First-principles data

| crystal | symmetry | case | method | EA [eV] |
|---|---|---|---|---|
| CsScCdBr6 | P312 | (11-20) surface, 3.5 Å film | HISS | 2.49 |